wolframite-type indium orthovanadate (P2/c), +1.6% biaxial strain parallel to (001) by DFT-PBEsol → hole mass (harmonic mean over directions) 1.203 m_e, energy relative to the unstrained cell 4.256 meV/atom, mean in-plane stress, positive in tension 4.072 GPa
caesium hydride (Pm-3m), +3% biaxial strain in (111), no Poisson relaxation by WC → hole mass (harmonic mean over directions) 0.439 m_e
HgGaAlSe3Te (P1) by DFT-PBEsol → hole mass (harmonic mean over directions) 0.259 m_e
B2 Ga2 P3 Sb1 (R3m) by DFT (r2SCAN) → hole mass (harmonic mean over directions) 0.235 m_e
Ag2 Ga1 Sb1 Se4 (Ama2) by MVS → hole mass (harmonic mean over directions) 0.488 m_e
massicot (plumbous oxide), uniaxial [001] strain of +1.6% by GLLB-SC (remark: doubtful) → hole mass (harmonic mean over directions) 5.164 m_e
cesium bromodichloride (P6_3/mmc), +1% biaxial strain parallel to (0001) by hybrid DFT (HSE06) (remark: doubtful) → hole mass (harmonic mean over directions) 2.466 m_e
Au2 Ba4 Bi1 P1 (Pmmm) by TASK (remark: doubtful) → hole mass (harmonic mean over directions) 0.175 m_e
fcc argon (Fm-3m), +0.8% biaxial strain parallel to (111) by DFT (LDA) (remark: doubtful) → hole mass (harmonic mean over directions) 1.940 m_e
Au1 O2 Rh1 (P6_3/mmc) by LAK → hole mass (harmonic mean over directions) 4.208 m_e
Cd1 Se3 Sn1 Zn1 (Imm2) by HLE17 (remark: doubtful) → hole mass (harmonic mean over directions) 1.178 m_e
BaNiO2 (Cmcm), +0.8% biaxial strain in the (100) plane by DFT-PBEsol (remark: doubtful) → hole mass (harmonic mean over directions) 1.176 m_e
Cd2 Ga1 Li1 S4 (I-4), +3% biaxial strain parallel to (001) by GLLB-SC → hole mass (harmonic mean over directions) 0.651 m_e
C10H4F3NO2S (P21/c), at 2 GPa by optB88-vdW (remark: doubtful) → hole mass (harmonic mean over directions) 4.750 m_e
ordered Ba0.25Sr0.75Se0.25Te0.75 (Amm2), +1% biaxial strain parallel to (010) by DFT (r2SCAN) → hole mass (harmonic mean over directions) 0.447 m_e, energy relative to the unstrained cell 1.987 meV/atom, mean in-plane stress, positive in tension 0.864 GPa
K2CuCoH6 (P-3m1) by hybrid DFT (HSE06) (remark: doubtful) → hole mass (harmonic mean over directions) 1.542 m_e
Au3 Na1 Te4 Zr1 (P-42m), -3.6% biaxial strain parallel to (100) by DFT (LDA) → hole mass (harmonic mean over directions) 0.600 m_e
Bi2 Ca2 Se1 Sr2 (I4/mmm) by DFT (r2SCAN) → hole mass (harmonic mean over directions) 0.244 m_e, median energy of the optical transitions 3.123 eV
In3 N7 Sc4 (I4/mmm), under an applied pressure of 6 GPa by mBEEF → hole mass (harmonic mean over directions) 0.496 m_e, median energy of the optical transitions 5.723 eV
As3 Be4 Cs1 (P4/mmm), uniaxial [001] strain of +3% by GLLB-SC → hole mass (harmonic mean over directions) 0.312 m_e
rock-salt baria, applied [001]–[110] shear of +4.5% by GLLB-SC (remark: doubtful) → hole mass (harmonic mean over directions) 1.102 m_e
Cl1 I1 Sn1 (Pnma) by vdW-DF2 → hole mass (harmonic mean over directions) 0.998 m_e, shear modulus (Hill average) 6.25 GPa, Young's modulus (Hill average) 15.98 GPa, Poisson's ratio (Hill average) 0.279
Cl6 Hf1 Ru1 (P-31m) by rev-vdW-DF2 (remark: doubtful) → hole mass (harmonic mean over directions) 7.876 m_e
Ga5Al3As8 (R3m), -1% uniaxial strain along [11-20] by DFT (r2SCAN) → hole mass (harmonic mean over directions) 0.189 m_e, energy relative to the unstrained cell 0.925 meV/atom, uniaxial stress, positive in tension -1.246 GPa
Cl2 Ga1 I2 Y1 (P-1), +1% biaxial strain parallel to (001) by rVV10 → hole mass (harmonic mean over directions) 0.759 m_e, energy relative to the unstrained cell 0.495 meV/atom, mean in-plane stress, positive in tension 0.210 GPa
F9 Ga1 Sc2 (P-3m1) by hybrid DFT (HSE06) (remark: doubtful) → hole mass (harmonic mean over directions) 3.075 m_e
Hf1 Li1 Na1 O6 Te1 (R3) by DFT (r2SCAN) (remark: doubtful) → hole mass (harmonic mean over directions) 4.376 m_e
O4 Rb3 Sb1 (Imm2), fixed Cs3SbO4 cell by SCAN (remark: doubtful) → hole mass (harmonic mean over directions) 4.548 m_e
Mg6 Se1 Te5 (C2/m) by DFT-PBEsol (remark: doubtful) → hole mass (harmonic mean over directions) 0.550 m_e
H1 La1 Se1 (P-6m2) by WC → hole mass (harmonic mean over directions) 0.377 m_e, shear modulus (Hill average) 52.16 GPa, Young's modulus (Hill average) 128.4 GPa, elastic constant C11 151.8 GPa, elastic constant C12 51.97 GPa
YAl2N3 (Amm2) by DFT (r2SCAN) → hole mass (harmonic mean over directions) 0.375 m_e
calcium borophosphate (P3_221) by DFT (r2SCAN) → hole mass (harmonic mean over directions) 1.365 m_e, median energy of the optical transitions 13.77 eV